DFT results

compound; symmetry; functional; near-Fermi-level density of states (DOS, window half-width ≈ 0.2 eV) [states/eV per atom]
intermetallic Rh3In4; R-3m, #166; LDA; 0.515